Within r²SCAN + harmonic transition-state theory, a Si dangling bond (backed by two Si and one O) near the interface of SiO2 on Si(001) (1.2 Å into the Si from interface 1, total charge 0, reaction: Si-H + H2O → Si-OH + H2) (remark: one path at one site in one model; only H's modes are counted; no tunnelling; not checked against measurements) is found to have a kinetic isotope effect on the forward rate, hydrogen over deuterium (at 125 °C) of 5.0 and a kinetic isotope effect on the forward rate, hydrogen over deuterium (at 400 °C) of 2.8.